compound	symmetry	case	functional	remark	result	experiment
calcium manganese nitride (Ca3MnN3)	Cmcm	-	r2SCAN meta-GGA	-	largest spin moment on one atom 1.664 μB	-
Ti-Nb-Co-Al compound TiNbCo4Al2	P-4m2	point defect Ag_Ti, 1 in 4	OFR2	doubtful: it includes the strain energy of another functional's geometry	substitution energy 1.37 eV	-
manganese tantalum sulfide (MnTa2S6)	C2/m	-	r2SCAN+D3(BJ)	-	density of states within about 0.2 eV of the Fermi level 0.264 states/eV per atom; spin polarisation near the Fermi level -59.74 %; largest spin moment on one atom 1.933 μB	-
barium bismuth sulfide (Ba2Bi2S5)	C2/m	-	r2SCAN meta-GGA	-	lattice constant a 14.61 Å; lattice constant b 5.373 Å; lattice constant c 8.506 Å	-
ordered CuAlSe1.5Te0.5	C2	point defect Br_Se (site 2 of 2), 1 in 12	r2SCAN meta-GGA	-	lattice constant a 12.68 Å; lattice constant b 5.775 Å; lattice constant c 5.691 Å; mean distance from the doped site to its 4 nearest neighbours 2.706 Å; change in volume per atom 1.655 %	-
tin sulfide (SnS2)	I41/amd	point defect Ir_Sn, 1 in 8	DFT (PBEsol)	doubtful	net spin moment of the cell 0.309 μB; largest spin moment on one atom 0.072 μB	-
Ag-Cu-Al compound Ag2CuAl5	Cmmm	-	r2SCAN meta-GGA	-	density of states within about 0.4 eV of the Fermi level 0.341 states/eV per atom	-
Hf5Ru4In	P4/mmm	-	DFT (PBEsol)	-	volume 17.5 Å³ per atom	-
ScAuSi	P-6m2	(11-20) surface, 8.4 Å film	DFT (PBEsol)	-	work function 4.38 eV	-
D019 Ni3Al	-	neutral point defect Al_Ni, 24-atom cell	r2SCAN meta-GGA	-	mean outward shift of the defect site's first shell of neighbours 0.019 Å; largest shift of a host atom 0.116 Å	-
ordered Hf0.8Ti0.2N	I4/m	(001) slab, 8.9 Å film	HSE06 hybrid DFT	-	calculated band gap 0.00 eV	-
Hf-Ir-Pt compound Hf12IrPt3	Fm-3	-	DFT (PBEsol)	-	density of states within about 0.4 eV of the Fermi level 1.044 states/eV per atom; energy of mixing from Hf3Pt and Hf3Ir in the Pm-3n structure -0.362 meV/atom	-
ordered Ba0.5Ca0.5N2	C2	-	r2SCAN meta-GGA	-	density of states within about 0.4 eV of the Fermi level 0.473 states/eV per atom	-
Zr4GaPN2	P-6m2	-	r2SCAN meta-GGA	-	lattice constant a 3.345 Å; lattice constant c 12.95 Å; density 6.531 g/cm³; mean distance to the nearest neighbour 2.413 Å; shortest distance between two atoms 2.277 Å	-
AlBP2	Pmn21	-	HISS	-	calculated band gap 1.51 eV	-
In7AlSb8	Amm2	neutral Al-on-Sb antisite (site 4 of 4), 32-atom cell, from the pure elements	r2SCAN+D3(BJ)	-	formation energy 2.10 eV	-
Cd2ZnS2Te	Cm	(010) slab, 6.2 Å film	HISS+SOC	-	calculated smallest direct gap 2.987 eV	-
tantalum tungsten molybdenum silicide (Ta2W2MoSi10)	Fmm2	neutral point defect V_W (site 1 of 2), 45-atom cell	r2SCAN meta-GGA	-	mean outward shift of the defect site's first shell of neighbours -0.046 Å; largest shift of a host atom 0.115 Å	-
copper oxide (CuO)	P42/mmc	point defect Mo_Cu, 1 in 16	r2SCAN+rVV10	-	density of states within about 0.4 eV of the Fermi level 0.207 states/eV per atom; spin polarisation near the Fermi level 8.51 %; largest spin moment on one atom 1.362 μB	-
RhAsS	P213	(001) slab, 11.5 Å film	r2SCAN meta-GGA	-	calculated band gap 0.41 eV	bulk RhAsS (phase not stated): band gap 1.2 eV
double perovskite La2ZnIrO6	-	-	r2SCAN+D3(BJ)	-	volume 12.5 Å³ per atom	-
Nb2Sn3S6Se4	Cm	2D sheet, 1 layer	rVV10	doubtful: the gap is so narrow that the bands may be inverted	electron effective mass 0.32 electron masses	-
PdSnTe4	P21/c	-	r2SCAN meta-GGA	doubtful: it includes the strain energy of another functional's geometry	formation energy -0.16 eV per atom	-
Pd3Ag2Al	C2/m	Pb substituting for Al, 1 in 6	mBEEF	-	density of states within about 0.4 eV of the Fermi level 0.272 states/eV per atom	-
Ti2TaRu6Al3	P-3m1	-	vdW-DF-cx	-	density of states within about 0.4 eV of the Fermi level 0.691 states/eV per atom	-
Hf-Ta-Ni compound Hf2TaNi	P4/mmm	-	r2SCAN+rVV10	-	formation energy -0.16 eV per atom	-
Sc3BiSe4S2	P21/m	-	PET-OMat-S (machine-learned potential)	-	transverse speed of sound in a polycrystal 2.179 km/s; elastic Debye temperature 253.7 K	-
Pt-Au-Cu compound PtAu20Cu14	R3	-	SOGGA	-	density of states within about 0.4 eV of the Fermi level 0.318 states/eV per atom	-
NaCl-type ScSe	-	point defect Zr_Sc, 1 in 16	r2SCAN meta-GGA	-	density of states within about 0.4 eV of the Fermi level 0.636 states/eV per atom	-
scandium bismuth sulfide (Sc2BiS)	R-3m	-	DFT (PBEsol)	-	elastic constant C13 72.55 GPa; elastic constant C33 128.2 GPa; elastic constant C44 62.41 GPa; Poisson's ratio (Hill average) 0.298; longitudinal speed of sound in a polycrystal 4.567 km/s; transverse speed of sound in a polycrystal 2.450 km/s	-
B5N4P	I-4	(100) slab, 6.0 Å film	HSE06 hybrid DFT	-	calculated smallest direct gap 2.483 eV	-
PuOF	P4/nmm	(100) slab, 9.8 Å film	r2SCAN meta-GGA	-	ionization energy 2.01 eV	-